| Formula | Space group | Case | Functional | Volume per atom [A^3/atom] |
|---|---|---|---|---|
| AlN2Y | No. 156 | (10-10) in-plane biaxial strain of -1.5% | r2SCAN | 14.0 |
| AsB4PSb2 | No. 38 | (010) in-plane biaxial strain of +1.5% | r2SCAN | 15.7 |